HfNbCN (P4/mmm) by LAK -> mean atomic volume 11.8 A^3/atom
cubic trinickel silicide (Ni3Si) (Pm-3m), shear strain of +2.25% between the [110] and [001] directions by r²SCAN+rVV10 -> average DOS within approximately ±0.2 eV of the Fermi level 0.540 states/eV per atom, average Fermi velocity 1.597 10⁵ m/s, E_strained − E_unstrained 2.519 meV/atom, shear stress τ 3.483 GPa
orthorhombic Ba6NaCd2In3 (Immm), +1% isotropic strain within the (010) plane by HSE06 -> average DOS within approximately ±0.4 eV of the Fermi level 0.716 states/eV per atom, E_strained − E_unstrained 0.891 meV/atom, avg. in-plane stress (+ = tension) 0.292 GPa
tetragonal Pt2Cu5Ni (I4/mmm) by MACE-MPA-0 (machine-learned potential) -> enthalpy of formation -0.11 eV per atom
orthorhombic Mg2CdPt3Zn2 (Immm) by r²SCAN+rVV10 -> mean atomic volume 15.4 A^3/atom
monoclinic Y2BiSbSe6 (Pm) by PBEsol -> electron effective mass m* 0.55 m₀
hexagonal MoTaAlC (P-6m2) by r2SCAN -> basal-plane ρe-ph at 300 K 17.69 μΩ cm, phonon-induced electrical resistivity in the c direction at 300 K 81.05 μΩ cm, λe-ph 0.391, electronic MFP λe (T = 300 K) 7.139 nm
tetragonal MnPt5 (P4/mmm) by r2SCAN (remark: not the ground state) -> mean atomic volume 15.1 A^3/atom
hexagonal SrLiBi (P-6m2) by HSE06 -> electron effective mass m* 0.52 m₀
trigonal Ti2TaNb3 (P3m1) by MACE-MPA-0 (machine-learned potential) (remark: without LO-TO splitting) -> maximum zone-center phonon frequency (no LO-TO splitting) 228 cm^-1
LaTlS2 (R3m) by PET-OMAD-S (machine-learned potential) (remark: without LO-TO splitting) -> maximum zone-center phonon frequency (no LO-TO splitting) 226 cm^-1
tetragonal ScRhAg2 (I4/mmm) by r2SCAN -> average DOS within approximately ±0.2 eV of the Fermi level 0.356 states/eV per atom, average Fermi velocity 5.398 10⁵ m/s, Drude ħω_p (rms average over x, y and z) 4.364 eV, basal-plane Drude plasma energy ħω_p 3.913 eV, intraband plasma frequency ωp (E ∥ c) 5.150 eV, bulk resistivity × MFP, directional mean 15.74 10⁻¹⁶ Ω m²